First-principles data

Task: estimate the r2SCAN result for Rb4CoS4 (space group P-421c).
Answer: net magnetic moment μ 0.00 Bohr magnetons per atom

Task: estimate the r²SCAN+rVV10 result for BaLaAgTe3 (space group Cmcm).
Answer: net magnetic moment μ 0.00 Bohr magnetons per atom

Q: What does PBE give for Cs2NaLuCl6 (space group P-3m1)?
A: The net magnetic moment μ is 0.00 Bohr magnetons per atom.

Q: What does r2SCAN give for CaIr4Zn2As2 (space group I4/mmm)?
A: The net magnetic moment μ is 0.00 Bohr magnetons per atom.

Task: estimate the r2SCAN result for NiBeSi (space group Pnma).
Answer: net magnetic moment μ 0.00 Bohr magnetons per atom

Task: estimate the r2SCAN result for Rb3(OH)3·2H2O (space group Pm).
Answer: net magnetic moment μ 0.00 Bohr magnetons per atom

Q: What does PBE give for Ta3Os (space group I4/mmm)?
A: The net magnetic moment μ is 0.00 Bohr magnetons per atom.

Task: estimate the PBE result for Eu2PCl (space group R-3m).
Answer: net magnetic moment μ 3.50 Bohr magnetons per atom

Q: What does r2SCAN give for Li3LaBi2 (space group P-3m1)?
A: The net magnetic moment μ is 0.00 Bohr magnetons per atom.

Task: estimate the PBE result for ScTaAl3C4 (space group P-6m2).
Answer: net magnetic moment μ 0.00 Bohr magnetons per atom

Task: estimate the r²SCAN+rVV10 result for MgB2Te2Cl2 (space group P3m1).
Answer: net magnetic moment μ 0.00 Bohr magnetons per atom

Task: estimate the r²SCAN+rVV10 result for BOF (boron fluoride oxide) (space group Pmc21).
Answer: net magnetic moment μ 0.00 Bohr magnetons per atom